Computed values

| Formula | Symmetry | Case | Method | RMS displacement of Sn along one axis at 298 K (r2SCAN) [angstrom] |
|---|---|---|---|---|
| Hf$_{2}$CoCuSn$_{2}$ | P$\bar{4}$m2, no. 115 | element: Sn | r2SCAN, harmonic | 0.065 |